compound, theory, remark, thermochemical threshold energy at 0 K [eV]
gas-phase dissociative electron attachment e⁻ + BMe3(SMe2) → BMe2(SMe2) + CH3⁻, ωB97M-V//ωB97X-D3(BJ), not checked against measurements, 3.78